* PdAu4Al (space group Amm2), (010) face, 4.0 Å film: DFT-HSE06 calculated band gap 0.00 eV